First-principles data

compound	space group	theory	net magnetic moment [μB per atom]
KLaGeSe4	P21	r²SCAN+rVV10	0.00
KBiF6	R-3	DFT (r2SCAN)	0.00